{"compound": "Al3P2As", "space_group": "Imm2", "system": "+0.5% biaxial strain in the (100) plane", "method": "mBEEF", "strain-induced change in total energy [meV/atom]": 0.577, "mean in-plane stress (negative in compression) [GPa]": 0.915}
{"compound": "pyrochlore La2Hf2O7", "space_group": "Fd-3m", "measured": "La2Hf2O7 (Fd-3m): band gap = 5.6 eV (film, photoconductivity)", "method": "hybrid DFT (HSE06)", "calculated energy gap [eV]": 5.99}
{"compound": "LiBaBO3", "space_group": "C2/m", "method": "DFT (r2SCAN)", "wavenumber of the lowest-lying optical phonon at the Brillouin zone centre (negative if imaginary) [cm-1]": -165.0, "orientationally averaged electronic relative permittivity εr,∞": 3.112, "orientationally averaged refractive index in the long-wavelength limit": 1.764}
{"compound": "cubic ordered Mg0.25Cd0.75Se", "space_group": "P-43m", "method": "DFT (PBEsol)", "VRH shear modulus G [GPa]": 15.15, "E_Hill [GPa]": 41.34, "second-order elastic constant C11 [GPa]": 62.20, "second-order elastic constant C12 [GPa]": 45.05, "second-order elastic constant C44 [GPa]": 22.18}